Within HISS, monoclinic Br5Lu2 (space group P2_1/m) (+3% [010] uniaxial strain, lateral dimensions fixed) (remark: doubtful: the average over energy may be far from the value at the Fermi level itself, and can even change the other way) is found to have an electronic density of states near the Fermi level (within about 0.4 eV) of 0.356 states/eV per atom.
orthorhombic MnW5 (space group Cmmm) (ferromagnetic configuration) was studied in GGA-PBEsol, where its magnetic moment per atom equals 0.22 Bohr magnetons per atom.